DFT results

When a Bi_As center (site 2 of 3) in rhombohedral As7 Ga6 In1 (R3, #146) (1-in-14 replacement) is calculated with MACE-MPA-0 (machine-learned potential), the ΔE_sub is 1.17 eV.
When a Cu_Ca center in cubic Br3 Ca3 P1 (Pm-3m, #221) (8.33% Cu doping) is calculated with PBEsol+D3(BJ) (remark: doubtful: the moment doesn't fit the electron count, so bands are partly filled on this k-mesh), the net magnetic moment of the simulation cell (spin only) is 0.820 μB and the largest on-site spin moment is 0.267 μB.